Computed values

Ba3In2O5Br (#123) | r2SCAN+rVV10 | density: 5.93 g/cm³ | formation energy with respect to competing phases: 105 meV per atom | atomization energy per atom: 4.87 eV atom⁻¹ | D(E_F): 0.10 per eV per atom
Hf3O4F4 (#65) | DFT (r2SCAN) | atomic volume: 13.6 Å³ per atom
intermetallic Na3Pd3Hg2 (#122) | DFT (r2SCAN) | density: 8.94 g/cm³ | formation energy with respect to competing phases: 0 meV per atom | atomization energy per atom: 2.27 eV atom⁻¹ | D(E_F): 0.22 per eV per atom
CaMnO2 (calcium manganese oxide) (#15) | r2SCAN+U | atomic volume: 12.3 Å³ per atom